HSE06 run on Hf0.25Zr0.75O2, tetragonal, S.G. P42/nmc, 6.25% of cation sites occupied by Ge, stress-free, one quasi-random Zr23Hf7Ge2O64 cell (remark: the same calculation in r2SCAN+rVV10 missed its lab check; the cell is held, and may deform if free) finished: one third of the trace of the static dielectric tensor at fixed strain = 52.0, lowest eigenvalue of the clamped static dielectric tensor = 18.9, middle principal static relative permittivity at fixed strain = 57.1, largest eigenvalue of the static dielectric tensor at fixed strain = 79.8
LDA run on KNbO3 (perovskite), (001) film at -1% biaxial strain, space group P4mm, pseudocubic axes a ≤ b, single domain at 0 K and fixed strain (remark: the same calculation in r2SCAN+rVV10 missed its lab check; functionals give different space groups; the cell is polar, so this may be a frozen ferroelectric's response) finished: directionally averaged static relative permittivity ε_r = 900, static dielectric constant perpendicular to the film = 26.1, static κ along the a axis = 1340, static permittivity in the b direction = 1340, total (ionic + electronic) dielectric constant in the c direction = 26.1
r2SCAN+rVV10 with PBEsol's Born charges and ε∞ run on perovskite LaScO3, (001) film at +2% biaxial strain, space group P21/m, pseudocubic axes a ≤ b, single domain at 0 K and fixed strain (remark: not checked against measurements) finished: directionally averaged static relative permittivity ε_r = 33.6, static dielectric constant perpendicular to the film = 28.4, static κ along the a axis = 36.2, static permittivity in the b direction = 36.3, total (ionic + electronic) dielectric constant in the c direction = 28.3
r2SCAN+rVV10 run on aluminum–gallium co-doped tetragonal Hf0.5Zr0.5O2 (P42/nmc), on 3.12% and 3.12% of cation sites respectively, with 1.56% of O sites vacant as compensation, stress-free, one quasi-random Hf15Zr15AlGaO63 cell (remark: this method missed its lab check; the tetragonal cell is distorted, and is tetragonal only on average; the cell is held, and may deform if free; linear only in small fields; the atoms moved further after the cell was relaxed, which leaves some stress) finished: one third of the trace of the static dielectric tensor at fixed strain = 42.9, lowest eigenvalue of the clamped static dielectric tensor = 19.1, middle principal static relative permittivity at fixed strain = 51.7, largest eigenvalue of the static dielectric tensor at fixed strain = 57.8
LDA run on Hf0.5Zr0.5O2:Gd (Pca2₁, 12.5% cation-site substitution, 3.12% of O sites vacant for charge balance), (001) film at +2% biaxial strain, one quasi-random Hf14Zr14Gd4O62 cell (remark: not checked against measurements) finished: one third of the trace of the static dielectric tensor at fixed strain = 25.8, out-of-plane static relative permittivity of the film, strain-clamped = 28.2, average high-frequency dielectric constant ε_∞ = 5.17, static relative permittivity ε_r along the long axis a at constant strain = 21.8, static dielectric constant along b at fixed strain = 27.3, ε_cc(0) at fixed strain, c being the polar axis = 28.2
LDA run on Sr2TiO4:La,Na (RP structure, 2 La_Sr and 2 Na_Sr per 4 f.u.), lowest arrangement found, stress-free, space group Cmm2, the ideal Ruddlesden-Popper cell's axes a ≤ b, single domain at 0 K and fixed strain (remark: the same calculation in r2SCAN+rVV10 missed its lab check) finished: directionally averaged static relative permittivity ε_r = 34.9, static κ along the a axis = 44.6, static permittivity in the b direction = 43.3, total (ionic + electronic) dielectric constant in the c direction = 16.9
r2SCAN+rVV10 run on Y,F-codoped t-HfO2 (P42/nmc) with 6.25% Y on the cation sublattice and 3.12% F on the anion sublattice, stress-free, one quasi-random Hf30Y2O62F2 cell (remark: this method missed its lab check; the tetragonal cell is distorted, and is tetragonal only on average; the cell is held, and may deform if free; the atoms moved further after the cell was relaxed, which leaves some stress) finished: one third of the trace of the static dielectric tensor at fixed strain = 37.1, lowest eigenvalue of the clamped static dielectric tensor = 19.3, middle principal static relative permittivity at fixed strain = 36.4, largest eigenvalue of the static dielectric tensor at fixed strain = 55.5
LDA run on Hf0.5Zr0.5O2:Sr (Pca2₁, 3.12% cation-site substitution, 1.56% of O sites vacant for charge balance), (111) film at -1% biaxial strain, one quasi-random Zr16Hf15SrO63 cell (remark: not checked against measurements) finished: one third of the trace of the static dielectric tensor at fixed strain = 22.5, out-of-plane static relative permittivity of the film, strain-clamped = 23.3, average high-frequency dielectric constant ε_∞ = 5.28, static relative permittivity ε_r along the long axis a at constant strain = 19.7, static dielectric constant along b at fixed strain = 23.8, ε_cc(0) at fixed strain, c being the polar axis = 24.0
HSE06 run on titanium-doped ZrO2, monoclinic P21/c polymorph, 3.12% cation-site doping, stress-free, one quasi-random Zr31TiO64 cell finished: one third of the trace of the static dielectric tensor at fixed strain = 20.0, lowest eigenvalue of the clamped static dielectric tensor = 16.6, middle principal static relative permittivity at fixed strain = 20.6, largest eigenvalue of the static dielectric tensor at fixed strain = 22.9
HSE06 run on HfO2:Pr (Pca2₁, 6.25% cation-site substitution, 1.56% of O sites vacant for charge balance), stress-free, one quasi-random Hf30Pr2O63 cell finished: one third of the trace of the static dielectric tensor at fixed strain = 21.7, static relative permittivity ε_r along the long axis a at constant strain = 19.2, static dielectric constant along b at fixed strain = 22.8, ε_cc(0) at fixed strain, c being the polar axis = 23.0
r2SCAN+rVV10 run on V/N co-substituted polar orthorhombic Hf0.5Zr0.5O2, V at 12.5% of the cation sublattice and N at 6.25% of the anion sublattice, stress-free, one quasi-random Hf14Zr14V4O60N4 cell finished: one third of the trace of the static dielectric tensor at fixed strain = 28.1, static relative permittivity ε_r along the long axis a at constant strain = 20.8, static dielectric constant along b at fixed strain = 31.3, ε_cc(0) at fixed strain, c being the polar axis = 32.3
r²SCAN run on HfO2, tetragonal, S.G. P42/nmc, cation sites 12.5% In and 12.5% Ta, stress-free, one quasi-random Hf24In4Ta4O64 cell (remark: the same calculation in r2SCAN+rVV10 missed its lab check; the tetragonal cell is distorted, and is tetragonal only on average) finished: one third of the trace of the static dielectric tensor at fixed strain = 57.3, lowest eigenvalue of the clamped static dielectric tensor = 17.5, middle principal static relative permittivity at fixed strain = 46.1, largest eigenvalue of the static dielectric tensor at fixed strain = 108.3